| Compound | Symmetry | Theory | Result |
|---|---|---|---|
| Co₂CrMo | P4/mmm | r2SCAN meta-GGA | magnetisation 0.27 T; spin polarisation at Fermi level -10 % |
| Ag₆Ca₅Sc | Cmmm | r2SCAN meta-GGA | colour CIELAB (L*) 83; colour CIELAB (a*) 0.00; colour CIELAB (b*) 8; colour CIELAB (C*) 8 |
| Ce₂F₁₂Fr₅ | C2/m | r2SCAN+U | formation energy -3.53 eV per atom |
| Al₄CuRhY₂ | Amm2 | r2SCAN meta-GGA | electrons per atom (filled shells, Al 3p) 2.3; band centre from the Fermi level (filled shells, Al 3p) -2.85 eV |
| Sc2PdZn | Fm-3m | r2SCAN meta-GGA | states at the Fermi level per eV per atom of its element (Sc 3d) 0.67; states at the Fermi level per eV per atom of its element (Pd 4d) 0.17; states at the Fermi level per eV per atom of its element (Zn 3d) 0.011 |
| Ag₂CrS₆Zr₂ | P2/c | r2SCAN meta-GGA | formation energy -1.16 eV per atom |
| IrPt₃V₁₂ | Pmmm | r2SCAN meta-GGA | magnetic moment 0.00 μB per atom |
| Ni2MnGa | C2/m | r2SCAN meta-GGA | states at the Fermi level 0.33 per eV per atom |